Calculated properties

## gaseous Ge(OH)3, name: trihydroxogermanium
binary-encounter-Bethe (BEB) theory on G0W0 levels//ωB97X-D3(BJ) results
remark: not checked against measurements
70 eV total electron ionisation (EI) cross-section: 9.08 Å²
100 eV total electron ionisation (EI) cross-section: 9.13 Å²
200 eV total electron ionisation (EI) cross-section: 7.63 Å²
500 eV total electron ionisation (EI) cross-section: 4.66 Å²
1000 eV total electron ionisation (EI) cross-section: 2.87 Å²

## isolated W adatom at the A-type step (square microfacet) of Ir(111)
transition-state theory on PBEsol with r2SCAN+rVV10's prefactor results
remark: the same calculation in r2SCAN+rVV10 missed its lab check on barriers
hop frequency per pathway for crossing the descending step at 25 °C: 1e-09 s⁻¹
hop frequency per pathway for crossing the descending step at 100 °C: 2.1e-05 s⁻¹
hop frequency per pathway for crossing the descending step at 250 °C: 1.8 s⁻¹
hop frequency per pathway for crossing the descending step at 400 °C: 940 s⁻¹

## O vacancy with 2 H atoms added near the interface between Al2SiO5 and GaN(0001), 0.8 Å into the amorphous Al2SiO5 from interface 1, the Ga face, (0001), of GaN against Al2SiO5
HISS results
remark: one site in one model; a lower structure may be missing; not checked against measurements
passivation energy referenced to molecular H2 (negative = exothermic, EF at mid-gap of GaN): -1.54 eV

## Hf0.5Zr0.5O2 (polar orthorhombic, No. 29) doped with Y and V on 9.38% and 9.38% of the cation sites respectively, stress-free, one quasi-random Hf13Zr13Y3V3O64 cell, uniform polarization reversal with the polar and spacer layers swapping roles
r2SCAN+rVV10 results
remark: this method missed its lab check; the polar phase is strongly distorted; real films switch at far lower fields
homogeneous-switching coercive field from the path's steepest slope, forward: 5.2 MV/cm
intrinsic coercive field from max. dE/dP along the path, backward switching: 6.4 MV/cm

## zincite (ZnO), vacancy-aluminum pair (V_Zn–Al_Zn), charge -1, C1 symmetry, local vibrational mode: the highest of 7 found about its light atoms, mainly a stretch of O-Al
r²SCAN results
remark: its lab check passed, but had no case like this; the defect has a further local mode, which wasn't calculated
harmonic vibrational wavenumber: 806 cm⁻¹
harmonic vibrational frequency with ¹⁸O substituted for ¹⁶O at an O site 1.73 Å from the defect Al atom: 779 cm⁻¹

## α-GaN, fluorine-tin pair (F_i–Sn_Ga), charge 0, Cs symmetry, local vibrational mode: the 2nd highest of 6, mostly of atoms other than the defect's F
r²SCAN results
harmonic vibrational wavenumber: 797 cm⁻¹

## ordered Mg0.125Zn0.875Se [F-43m], argon interstitial, an ordered alloy
r²SCAN results
Bader charge of the Ar atom in charge state 0: -0.14 e

## initially clean Au(111) after adsorption of 27.5 O atoms per nm², removal of one surface atom as AuO(g), 0.87 nm² cell
RPBE//r2SCAN+rVV10 results
remark: not checked against measurements; a rebuilt layer, which a real surface needn't reach; an upper bound
E_rem, lowest value among the sites found, any ligands sourced from the surface: 3.32 eV

## monoclinic HfO2 [P21/c], In on Hf's site next to Zr on Hf's site, charge +1, spin 1, about C1 symmetry, nucleus: Hf with 7 O at 2.07 to 2.19 Å, 3.71 Å from the atom with the most spin
r2SCAN on HSE06 geometries results
N↑ − N↓ in the atom's Voronoi cell: -0.017 electrons

## Cu [Fm-3m], randomly distributed As_Cu substitutional defects, 2.9 per 100 lattice sites, atoms at rest, averaged over directions
LDA + Kubo-Greenwood on PBEsol geometries results
electrical resistivity in the T → 0 limit: 14.8 μΩ-cm
ratio of residual resistivity ρ0 to defect content: 5.1 μΩ cm per % of sites

## amorphous In-Ga oxide (In:Ga = 1:1), O atom (bonded to 1 In and 2 Ga; 3.89 Å from the defect) at interstitial H (charge +1; as a hydroxyl; nearest metals In at 2.7 Å, In at 2.7 Å, In at 2.8 Å, Ga at 3.0 Å and Ga at 3.4 Å)
LAK on r2SCAN geometries results
remark: such values missed their lab check; a learned potential made the glass
¹⁷O C_Q: 4.79 MHz

## hydroxylated α-cristobalite SiO2(101) (single silanols, 4.9 OH/nm²), adsorbed product of the step O-Zr(C5H5)(NMe2)2* + O3 → O-Zr(NMe2)2(C5H5O3)* (earlier: ZrCp(NMe2)3 binds at O-H and loses NMe2 as HNMe2), coverage 0.61 per nm²
r2SCAN on r2SCAN+rVV10 geometries results
remark: the product may have lower forms
adsorption-induced vacuum level shift ΔE_vac (relative to the surface without adsorbate): -0.69 eV

## Si in place of Ti in the a-HfO2 stack between TiN(001) electrodes, in the electrode's outer plane at interface 1, at a site bonded to 5 N + 1 O, 8.6×10¹³ per cm²
HSE06 results
remark: one site in one model; a hybrid's energy for a metal is a doubtful reference; not checked against measurements
energy of formation with respect to silicon and hexagonal close-packed titanium, evaluated at the electrode Fermi level: 3.72 eV

## dissociation of adsorbed N2H4 into 2 adsorbed NH2 on Mo(110) at a Cl precoverage of 5.3 nm⁻², supercell area of 1.12 nm²
harmonic transition-state theory on optB88-vdW//rev-vdW-DF2 results
remark: the same calculation in rev-vdW-DF2 missed its lab check on clean surfaces' barriers; the layer rearranges into a higher form than its reference, and a lower one may exist
log10 k_fwd (s⁻¹) at 200 °C: 11.5
log10 k_fwd (s⁻¹) at 300 °C: 11.8
log10 k_fwd (s⁻¹) at 400 °C: 12.1
log10 of the reverse rate constant in s⁻¹ at 300 °C, per site at unit coverages: -8.6

## amorphous oxide of Ga and Zn in the atomic ratio 5:1, Ga atom (neighbours O at 1.79, 1.83 and 1.83 Å; H at 1.59 Å; nearest metal Ga at 3.08 Å; 1.59 Å from the defect) at an O vacancy with two H 2.7 and 4.2 Å away (charge +2; as one H on metal and a hydroxyl; the missing O was bonded to 3 Ga; the metals nearest to the vacant site are Ga at 2.0 Å, Ga at 2.1 Å, Ga at 2.4 Å, Ga at 2.8 Å and Ga at 3.4 Å)
LAK on r2SCAN geometries results
remark: such values missed their lab check; a learned potential made the glass
⁷¹Ga quadrupole coupling C_Q (eQV_zz/h): 13.4 MHz
ηQ: 0.49

## cubic InP [F-43m], indium-on-phosphorus antisite, net spin 1 μB at charge -1 and 0 μB at charge -2
HISS results
remark: such barriers missed their lab check, and real ones can be far lower
electron capture barrier Eb (classical, CCD, initial charge state q = -1): 0.00 eV
electron capture barrier from Marcus theory (initial charge state -1): 0.00 eV
Marcus-theory energy barrier to hole capture, initial charge -2: 1.29 eV

## monoclinic ZrO2 [P21/c], gallium dopant on a zirconium site, net spin 2 μB at charge +1 and 1 μB at charge 0, in a metastable form at charge +1
HISS results
remark: the same atoms are lower as another defect; such values missed their lab check
vertical transition energy for radiative electron capture, initial charge state +1: 3.78 eV

## O_i near the Al2O3/4H-SiC(0001) interface, 0.4 Å into the amorphous Al2O3 from interface 2, the C face, (000-1), of 4H-SiC against Al2O3, bonded to 3 Si at charge +2, bonded to 2 Al + 1 C at charge -2
HSE06 results
remark: one site in one model; a metastable level; includes a wider rearrangement of the stack; the defect moves or rebonds away from this site; this method missed its lab check; includes rebonding
mass-weighted structural difference between the equilibrium geometries in charge states 0 and -2: 21.6 amu^½ Å

## reactant complex of the gas-phase protolysis Ir(cod)Cp + HI → Ir(cod)I + CpH, singlet; cod: 1,5-cyclooctadiene
ωB97X-D3(BJ) results
S − ΣS(free reactants) at 298 K, 1 bar: -145.3 J/(mol K)
Hirshfeld group charge Q of the atoms originating from the first reactant: 0.05 e

## Mo diffusion along the (10-12)[1-210] symmetric tilt grain boundary in hcp Ru
RPBE results
remark: the same calculation in r2SCAN missed its lab check
ΔE_seg (reference: most stable solute site in bulk Ru, negative = segregation favored): -0.23 eV

## Cl2 adsorbed on bare β-Si3N4(0001), coverage 0.67 per nm², intact
ωB97M-V//r2SCAN+rVV10 results
remark: not checked against measurements; the surface is metastable, as it has a lower form; at best metastable, as a reacted form is lower in r2SCAN+rVV10
E_slab+ads − E_slab − E_ads,free: -0.82 eV

## Al(111) (clean surface), Ta atom (bonded to 5 Cl, and to 4 Al of the surface) of intact adsorbed TaCl5, coverage 0.91 per nm²
r2SCAN ΔSCF on r2SCAN+rVV10 geometries results
remark: not checked against measurements; less sure for a transition metal in a compound
Ta 4f7/2 BE shift from Ta with 5 bonded Cl neighbors in TaCl5 vapor (WF of the adsorbate-free surface added): -5.81 eV
tantalum 4f7/2 chemical shift (initial-state part, relative to tantalum bonded to 5 Cl in TaCl5 vapour, after adding the work function of the surface without adsorbates): -2.41 eV
final-state (FS) term of the Ta 4f7/2 CLS (ref. Ta bound to 5 Cl in TaCl5 gas, adsorbate-free surface WF added): -3.40 eV

## α-SnO, yttrium-yttrium pair (Y_Sn–Y_Sn), charge +2
r²SCAN results
remark: such values missed their lab check
O 1s core-electron binding energy shift ΔCEBE referenced to defect-free bulk (initial-state model, mean of 3 atoms at a distance of 4.2 Å from the defect centre): 0.12 eV
O 1s binding energy shift relative to defect-free bulk in the initial-state approximation (single atom 4.3 Å from the defect centre): 0.45 eV
O 1s binding energy shift relative to defect-free bulk in the initial-state approximation (single atom 4.9 Å from the defect centre): 0.13 eV
O 1s binding energy shift relative to defect-free bulk in the initial-state approximation (single atom 5.6 Å from the defect centre): 0.42 eV
O 1s binding energy shift relative to defect-free bulk in the initial-state approximation (single atom 6.5 Å from the defect centre): 0.45 eV

## amorphous oxide of In and Zn in the atomic ratio 1:2, O atom (bonded to 2 In and 2 Zn; 3.35 Å from the defect) at an O vacancy holding one H (charge -1; as H on metal; the missing O was bonded to 4 Zn; nearest metals Zn at 1.8 Å, Zn at 1.8 Å, Zn at 2.0 Å, Zn at 2.1 Å and Zn at 2.9 Å)
HSE06 on r2SCAN geometries results
remark: such values missed their lab check; a learned potential made the glass; it may ionize in a larger cell; metals trap two of the electrons, and in HSE06 such forms are almost never as stable as charge +1; the sign means little, as η is near 1
¹⁷O C_Q: -2.15 MHz